Simulation summary

crystal & space group & method & CBM effective mass [m_0] \\
\hline
In₃AlSb₂As₂ & C2, #5 & DFT (r2SCAN) & 0.04 \\